crystal & symmetry & case & functional & remark & hole eff. mass (directional harmonic avg.) [mₑ] \\
\hline
AcCuTeO$_6$ & P312 & - & r2SCAN & doubtful & 4.979 \\
NbO$_{14}$Sb$_3$Sr$_4$ & Cm, no. 8 & - & SOGGA11 & doubtful & 1.820 \\
AgAlCdHgTe$_4$ & I$\bar{4}$, no. 82 & - & mTASK & - & 0.368 \\
ClSSc & Pmmn, no. 59 & - & rev-vdW-DF2 & doubtful & 0.617 \\
Al$_2$As$_3$Cd$_3$GaSe$_3$ & Cm, no. 8 & - & LDA & - & 0.127 \\
LiSnBr$_3$ (lithium tin bromide) & Cmc2$_1$, no. 36 & 2D sheet, 2 ML & rev-vdW-DF2 & - & 1.256 \\
Sn2S3Se & P-1 & sheet, 1 layer & PBEsol+D3(BJ) & doubtful & 0.456 \\
LiCu2TaSe4 & P-42m & - & LDA & doubtful & 0.642 \\